ordered ZrSe0.5S1.5, ultrathin sheet by PET-OMat-S (machine-learned potential) (remark: doubtful: the cell and its end members may not have kept one structure) => energy of mixing from ZrS2 and ZrSe2 as such sheets 0.705 meV/atom